We ran sX-LDA on the (001) surface of Sr2SiF8 (C2/m) (4.4 Å film) and found that its calculated band gap is 8.60 eV.